Formula	Case	Theory	Remark	¹¹⁵In quadrupolar coupling constant C_Q [MHz]
amorphous InGaZnO4 of low density (4.75 g/cm³)	In atom (bonded to 5 O at 2.09 to 2.22 Å) (the higher in coupling of 2 such), defect-free, quenched sample 2	r2SCAN with semicore states	such values missed their lab check, which had only other elements; a learned potential made the glass	195